Calculated properties

rev-vdW-DF2 predicts that rhombohedral ordered Ga₀.₅Al₀.₅Bi(112̄0) in R3m (film thickness 11.2 Å) has an ionization energy of 4.37 eV.

HISS gives LiScSi₂O₆ pyroxene(001) in C2/c (film thickness 7.5 Å) an ionization energy of 7.60 eV.

BEEF-vdW gives monoclinic potassium ditungstate(010) in P2₁/c (film thickness 6.9 Å) an ionization energy of 5.68 eV.

DFT-r2SCAN gives tetragonal Li-Ba-Bi compound LiBaBi(100) in P4/nmm (film thickness 7.5 Å) an ionization energy of 3.17 eV.

DFT (LDA) predicts that orthorhombic Ag₃BrI₂(010) in Imm2 (film thickness 6.7 Å) has an ionization energy of 5.98 eV.

vdW-DF3-opt2 predicts that orthorhombic scandium aluminum nitride Sc₅AlN₆(010) in Cmmm (film thickness 6.6 Å) has an ionization energy of 3.54 eV.

DFT-r2SCAN gives monoclinic scandium(III) telluride(010) in P2₁/m (film thickness 10.1 Å) an ionization energy of 5.49 eV.

r²SCAN+D3(BJ)-ATM gives a sheet of YZnPS in R-3m (1 layer) an ionization energy of 6.48 eV.

DFT-HSE06 predicts that tetragonal SnGeSi₄(100) in I4̄m2 (film thickness: 4.0 Å, termination: H) has an ionization energy of 5.10 eV.

HISS predicts that tetragonal TlHBr₂(100) in I4/mcm (film thickness 11.0 Å) has an ionization energy of 6.96 eV.

DFT-r2SCAN gives a 2D form of hexagonal aluminum monoselenide in P6₃mc (4 ML) an ionization energy of 5.58 eV.

DFT-r2SCAN predicts that a 2D form of ordered InTe₀.₆₂₅Se₀.₁₂₅S₀.₂₅ (remark: doubtful) has an ionization energy of 5.91 eV.

DFT-HSE06 predicts that the (10-10) surface of LiTl2TiCl6 in R-3 (4.0 Å film) has an ionization energy of 5.93 eV.

DFT-r2SCAN gives the (11-20) surface of BeHgS2 in R3m (5.6 Å film) an ionization energy of 6.15 eV.

DFT-r2SCAN gives monoclinic strontium pyrovanadate(110) in C2/m (film thickness 17.6 Å) an ionization energy of 6.46 eV.

HLE16 predicts that monoclinic copper iridium sulfide CuIrS₂(100) in C2/m (film thickness 5.8 Å) (remark: doubtful: the cells may differ in a second way, such as a distortion that only some of them made, so their differences needn't come from the stated change) has an ionization energy of 4.80 eV.

HISS predicts that a 2D form of orthorhombic YSI in Pmmn (2 ML) has an ionization energy of 7.66 eV.

DFT-HSE06 gives triclinic radium iodide RaI₄(100) in P1̄ (film thickness 5.8 Å) an ionization energy of 6.89 eV.

DFT-PBEsol predicts that the (001) surface of LaAuS2 in Pmma (11.5 Å film) has an ionization energy of 4.34 eV.

r²SCAN+rVV10 gives monoclinic ordered In₀.₄Al₀.₆As(010) in Cm (film thickness 4.1 Å) an ionization energy of 5.67 eV.

DFT-HSE06 predicts that monoclinic strontium pyroniobate(110) in C2/m (film thickness 11.2 Å) has an ionization energy of 7.16 eV.

TM gives orthorhombic potassium indium sulfide KInS(001) in Cmcm (film thickness 15.0 Å) an ionization energy of 3.63 eV.

DFT-HSE06 predicts that orthorhombic Sc₂S₂Se(100) in Immm (film thickness 3.7 Å) has an ionization energy of 6.23 eV.

DFT-PBEsol predicts that the (110) surface of RbTlO in C2/m (10.6 Å film) has an ionization energy of 2.95 eV.

DFT-HSE06 gives the (11-20) surface of Al2WO6 in P-31m (9.5 Å film) an ionization energy of 8.62 eV.

HSEsol predicts that a 2D form of monoclinic SnH₂F₂ in P2₁ (layer count 1) has an ionization energy of 6.77 eV.

DFT (LDA) predicts that the (110) surface of Rb2NaCrF6 in Fm-3m (11.9 Å film) has an ionization energy of 4.56 eV.

DFT-PBEsol gives orthorhombic zinc tantalate(100) in Imm2 (film thickness 8.4 Å) an ionization energy of 6.93 eV.

DFT (LDA) gives orthorhombic calcium yttrium selenide CaY₂Se₄(110) in Imma (film thickness 5.8 Å) an ionization energy of 5.62 eV.

DFT-HSE06 gives orthorhombic Zn₂AlNO₂(100) in Cmc2₁ (film thickness 9.5 Å) an ionization energy of 6.32 eV.

r²SCAN+rVV10 gives tetragonal Rb₂MgCl₂I₂(100) in I4/mmm (film thickness 5.1 Å) an ionization energy of 5.92 eV.

vdW-DF-C09 gives the (010) surface of LiCdInSe3 in Cm (6.3 Å film) an ionization energy of 5.74 eV.